Simulation summary

With DFT (PBEsol), we obtain for the band of the rock of CH2 bonded to C and Si (mixed with the rock of CH3 bonded to C; rock of CH2 bonded to two C; one mode per cell) at the reacting site after the step O-H* + Si(nPr)Cl3 → O-Si(nPr)Cl2* + HCl on hydroxylated (101) face of α-cristobalite SiO2 with 4.9 OH nm⁻² present as single silanols (cell area 1.6 nm²) (remark: not checked against measurements; the product may have lower forms) an infrared intensity I⊥ (per cell, field perpendicular to the surface plane) of 1.7 km/mol.